Calculated properties

Task: estimate the transition-state theory on optB88-vdW//r2SCAN+rVV10 result for the reaction [C4H9S]* + InMe3 → Me* + [C4H9S]InMe2 (InMe3 = trimethylindium) at a full inhibitor layer of butanethiol (bound by BuSH → C4H9S* + ½ H2; 5.6 per nm²) on clean (100)-oriented TiN surface (A = 1.78 nm², P = 10 Pa) (remark: not checked against measurements; from a constrained structure, not a true saddle; in the adsorbed product the ligand only bridges to the surface; other bonds change too; the constraint may raise the top; the reference layer relaxed to a lower form; with estimated vibrations).
Answer: base-10 logarithm of the reverse rate coefficient in s⁻¹ at 250 °C 7.9